At the a search for hops corrected in HSE06 (with a learned potential, which alone relaxed some or all structures) level, orthorhombic SrSnO3 (space group Pnma, orthorhombic) (ion: Cu, by: interstitial, directions: 1) shows a lowest barrier to long-range interstitial Cu migration with the HSE06 hybrid functional of 0.91 eV.
According to HSE06 (on a learned potential's structures, which DFT didn't relax again where its forces were small, with any size correction from that potential's own relaxations, and in HSE06's lattice), perovskite YGaO3 (space group Pnma) (ion: Cu, by: interstitial, directions: 1) has a lowest barrier to long-range interstitial Cu migration with the HSE06 hybrid functional of 0.714 eV.
At the HSE06 (on a learned potential's structures, which DFT didn't relax again where its forces were small, with any size correction from that potential's own relaxations, and in HSE06's lattice) level, wolframite InTaO4 (space group P2/c, monoclinic) shows a lowest barrier to long-range interstitial Cu migration with the HSE06 hybrid functional of 0.423 eV.
According to a search for hops corrected in HSE06 (with a learned potential, which alone relaxed some or all structures), PbZrO3 (space group Amm2) (remark: here with no correction for the supercell's size) has a lowest barrier to long-range interstitial Cu migration with the HSE06 hybrid functional of 1.012 eV.